triclinic CdSbP (P1) was studied in DFT-HSE06, where its theoretical electronic band gap equals 0.77 eV.
tetragonal BaPb$_{3}$O$_{4}$ (I4mm) (+0.75% strain applied along the [100] axis) was studied in DFT-PBEsol, where its static ε$_{r}$ equals 18.2.
Within DFT-r2SCAN, cubic double perovskite Cs$_{2}$InBiCl$_{6}$ is found to have a lowest optical phonon frequency at Γ (imaginary shown as negative) of -37.57 cm^-1.
orthorhombic Cd$_{4}$HgSeTe$_{4}$ (Imm2) was studied in DFT-r2SCAN, where its mean atomic volume equals 34.0 Å³/atom.
Within DFT-HSE06, triclinic In$_{5}$SnBi$_{3}$Te (P1) is found to have a formation energy per atom of -0.12 eV per atom.
tetragonal Ba$_{2}$SrCa$_{7}$Zn$_{2}$ (I4mm) was studied in DFT-r2SCAN, where its theoretical electronic band gap equals 0.00 eV.
rhombohedral Sc$_{2}$SiGeTe$_{6}$ (R3) was studied in optPBE-vdW, where its conduction-band effective mass equals 0.77 m0.
cubic ScZrRuPt (F$\bar{4}$3m) (under biaxial strain of +2% in the (001) plane, other dimensions fixed) was studied in DFT-r2SCAN, where its average nearest-neighbor distance ⟨d$_{NN}$⟩ equals 2.870 Å, its shortest Ru nearest-neighbour distance equals 2.870 Å and its largest Ru–ligand distance in the first coordination shell equals 2.870 Å.
Ti2SSeTe2 (P3m1, trigonal) ((0001) in-plane biaxial strain of -1.2%) was studied in DFT-HSE06, where its electronic density of states near the Fermi level (within about 0.2 eV) equals 0.307 states/eV per atom.
tetragonal AgZnPO$_{4}$ (I$\bar{4}$) was studied in AFQMC, where its cohesive energy equals 4.503 eV per atom.
Within r²SCAN+rVV10, tetragonal NiZnAl$_{4}$ (I4$_{1}$/amd) is found to have a formation energy per atom of -0.25 eV per atom.
monoclinic Pb$_{2}$Sb$_{2}$O$_{4}$IBr (Pm) was studied in DFT-HSE06, where its formation energy per atom equals -1.16 eV per atom.